DFT results

Task: estimate the DFT (r2SCAN) result for chromium at the coincidence-lattice interface of copper (111) with the nitrogen-terminated (0001) face of WC-type TaN (area per solute 0.66 nm², supercell with 4:3 surface cells, rotation angle 30°, in-plane strains in TaN of -0.6% and -0.6%) (remark: not checked against measurements; an idealized interface, with no sites tried inside the TaN; the two sides sheared, so it depends on the coverage; the fracture surfaces are metastable).
Answer: free-surface segregation energy from a substitutional site in bulk Cu (negative if bound) (solute on the Cu fracture surface) 0.00 eV

Q: What does DFT (r2SCAN) give for bismuth segregated at the Cu(111)∥N-terminated wz-AlN(000-1) coincidence interface (area per solute 0.72 nm², supercell with 13:9 surface cells, rotation angle 13.9°, in-plane strains in AlN of -2.2% and -2.2%) (remark: not checked against measurements; an idealized interface, with no sites tried inside the AlN; the cell's two interfaces act on each other across the thin layer; may depend strongly on the coverage; the fracture surfaces are metastable; the conductor would break within itself first)?
A: The free-surface segregation energy from a substitutional site in bulk Cu (negative if bound) (solute on the Cu fracture surface) is -3.55 eV.